Computed values

crystal & system & theory & remark & result \\
\hline
HfO₂(1̄11) (monoclinic, hydroxylated, 2.3 terminal OH nm⁻² + 2.3 bridging OH nm⁻²) & surface O atom (bonded to 3 Hf, and to C of the adsorbate; 1.0 Å below the adsorbate-free surface's top heavy atom) beside intact adsorbed COS, adsorbed at a surface density of 0.76 × 10¹⁴ per cm² & HSE06 ΔSCF on r²SCAN+rVV10 geometries & its lab check passed, but had no case like this; at best metastable, as a reacted form is lower & O 1s core-level binding energy (CLBE, from the surface's pre-adsorption vacuum level, aligned to one measured peak) 537.46 eV; EB(O 1s) − EB(substrate O 1s) 2.26 eV \\
bare Cu(111) surface & O atom (bonded to C; O-C 1.14 Å) of intact adsorbed Ni(CO)4, adsorbed at a surface density of 1.14 × 10¹⁴ per cm² & r²SCAN ΔSCF on r²SCAN+rVV10 geometries & its lab check passed, but had no case like this; a charge-transfer final state, so the main line may lie higher & O 1s binding energy (referenced to the Fermi level, calibrated to one measured line) 533.51 eV \\
(101) surface of α-cristobalite SiO₂ with a single-silanol density of 4.9 nm⁻² & surface O atom (bonded to H and Si, and to Fe of the adsorbate; level with the adsorbate-free surface's top heavy atom) beside the adsorbed product of the step O-Fe(C5H5)* + HCOOH → O-Fe(O2CH)* + CpH (earlier: FeCp2 binds at O-H and loses Cp as CpH), adsorbed at a surface density of 0.61 × 10¹⁴ per cm² & HSE06 ΔSCF on r²SCAN+rVV10 geometries & its lab check passed, but had no case like this; the product may have lower forms; less sure, as electrons probably drifted into a level that the hole pulls down & O 1s core-level binding energy (CLBE, from the surface's pre-adsorption vacuum level, aligned to one measured peak) 539.57 eV; EB(O 1s) − EB(substrate O 1s) 1.62 eV \\
hydroxylated monoclinic ZrO2(-111), with 4.5 bridging OH per nm² & surface O atom (bonded to 2 Zr, and to Zr of the adsorbate; 0.4 Å below the adsorbate-free surface's top heavy atom) beside the adsorbed product of the step O-H* + O-Zr(NMe2)3* → (O)2Zr(NMe2)2* + HNMe2 (earlier: Zr(NMe2)4 binds at O-H and loses NMe2 as HNMe2), coverage 0.75 per nm² & r²SCAN ΔSCF on r²SCAN+rVV10 geometries & its lab check passed, but had no case like this; the product may have lower forms & O 1s core-level binding energy (CLBE, from the surface's pre-adsorption vacuum level, aligned to one measured peak) 534.20 eV; EB(O 1s) − EB(substrate O 1s) -0.46 eV; ΔBE_initial(O 1s) vs. substrate peak -0.50 eV; core-hole screening contribution to the O 1s BE shift relative to the substrate signal 0.04 eV \\